We ran r²SCAN on HSE06 geometries on a Ru-on-Ga substitution in GaP (charge -1, spin 1, about C3v symmetry, nucleus: Ga with 4 P at 2.37 to 2.38 Å, 3.73 Å from the atom with the most spin, mean of 3 alike) (remark: the ground state is unsure; the isotropic part lacks core polarization; in a test radical the isotropic part was over 25% off the all-electron value) and found that its gallium-69 contact hyperfine constant is -14.0 MHz and its ⁶⁹Ga anisotropic hyperfine parameter b (A∥ = a + 2b) is -0.85 MHz.